DFT results

Q: What does r2SCAN give for an IrGe contact to InGaP2 (001)?
A: The interface energy per unit area is 0.86 J m⁻².

Q: What does r2SCAN give for MoPt2Si3 on α-Ga2O3(11-20)?
A: The interface energy per unit area is -0.97 J m⁻².

Q: What does r2SCAN give for a Cr3Ga contact to gallium nitride (10-10)?
A: The interface energy per unit area is 2.22 J m⁻².

Q: What does r2SCAN give for a CaSn3 contact to zinc oxide (000-1)?
A: The interface energy per unit area is -1.20 J m⁻².

Q: What does r2SCAN give for a TiCr2 contact to diamond (111)?
A: The interface energy per unit area is 2.31 J m⁻².

Task: estimate the r2SCAN result for HfSi2 on Si(110), with segregated P.
Answer: interface energy per unit area 0.98 J m⁻²

Task: estimate the r2SCAN result for a Ta5Sb4 contact to silicon (110).
Answer: interface energy per unit area 0.89 J m⁻²

Task: estimate the r2SCAN result for an YPt3 contact to AlGaN2 (0001).
Answer: interface energy per unit area 1.20 J m⁻²

Task: estimate the r2SCAN result for a platinum contact to cadmium selenide (0001).
Answer: interface energy per unit area 0.80 J m⁻²

Q: What does r2SCAN give for a molybdenum disilicide contact to boron phosphide (110)?
A: The interface energy per unit area is 2.18 J m⁻².

Task: estimate the r2SCAN result for Be on 6H-SiC(000-1).
Answer: interface energy per unit area 2.07 J m⁻²

Q: What does r2SCAN give for a potassium contact to zinc sulfide (110)?
A: The interface energy per unit area is -1.82 J m⁻².